Calculated properties

Ba2CuO3 (Immm)
functional: HSE06
formation energy: -2.01 eV/atom

β-cristobalite-like carbon dioxide, compare: structure
functional: LDA against the same structure relaxed again
LDA energy relative to the lower-energy structure reported for its trial: 166 meV atom⁻¹

ErFe4Si2 (Pnnm), (130) surface
functional: r2SCAN
E_vac − E_F: 4.14 eV

Ti2MnCo (Fm-3m)
functional: r2SCAN
crystallographic density D_x: 6.75 g cm⁻³
formation energy ΔE_cp relative to the most competing phases: 19 meV atom⁻¹
cohesive energy per atom: 4.60 eV/atom
density of states at the Fermi level: 0.28 per eV per atom

NdCoGe (P4/nmm)
functional: r2SCAN
crystallographic density D_x: 7.58 g cm⁻³
formation energy ΔE_cp relative to the most competing phases: 26 meV atom⁻¹
density of states at the Fermi level: 0.37 per eV per atom

NiCu2GeP4 (P1)
functional: r²SCAN+rVV10
crystallographic density D_x: 5.13 g cm⁻³
formation energy ΔE_cp relative to the most competing phases: 53 meV atom⁻¹
cohesive energy per atom: 4.12 eV/atom
density of states at the Fermi level: 0.20 per eV per atom

Cs7(CN)I6 (R3)
functional: diffusion Monte Carlo on cohesion (with LDA's fixed nodes, against r²SCAN)
change in cohesive energy on going from DFT to diffusion QMC: 0.13 eV/atom

ZrNbFe2Co2AlSn (P-4m2), (102) surface
functional: r²SCAN+rVV10
surface formation energy: 2.42 J m-2

NiSe4 (C2/m)
functional: r²SCAN+rVV10
crystallographic density D_x: 4.76 g cm⁻³
formation energy ΔE_cp relative to the most competing phases: 252 meV atom⁻¹
cohesive energy per atom: 3.10 eV/atom
density of states at the Fermi level: 0.31 per eV per atom

AgCuO (Cmme)
functional: r2SCAN
cell volume per atom: 15.1 A^3/atom

Sc3TiPd4Sb4 (P-43m)
functional: r2SCAN
remark: the magnetic order is undecided
maximum on-site magnetic moment: 0.91 Bohr magnetons
magnetization: 0.04 T
abs(P(E_F)): 69 %
magnetic energy difference ΔE = E_other − E_FM (lowest-energy other order): 3 meV per magnetic atom

Tc4Os3Al (P4/mmm)
functional: r2SCAN
cell volume per atom: 14.1 A^3/atom